Mn8Co3Pt5 [Pm-3m] by r2SCAN meta-GGA -> formation energy -0.50 eV/atom
hcp Ru [P63/mmc] by r2SCAN meta-GGA -> formation energy 0.00 eV/atom